Compound; Space group; Case; Theory; Result
monoclinic SnSi2GeO8; C2; +1.2% uniaxial strain along [010]; PBEsol; volume 15.5 Å³ per atom
orthorhombic HfZr2TiN4 (hafnium zirconium titanium nitride); Pmm2; +1% uniaxial strain along [100]; PBE; calculated band gap 0.00 eV